Calculated properties

Compound  Space group  System  Theory  Remark  Calculated band gap [eV]
CGa2Ti6  P4/mmm  -2% uniaxial strain along [001]  LDA  -  0.00
hexagonal CoGeMn  P6_3/mmc  +2.4% biaxial strain in the (10-10) plane, other dimensions held  HSE06  -  0.00
InZnZr2  Pmmm  -  WC  -  0.00
Mg3BN3 (magnesium boronitride)  P4/mmm  at 10 GPa  PBEsol  doubtful: the gap is so narrow that the bands may be crossed or inverted  0.14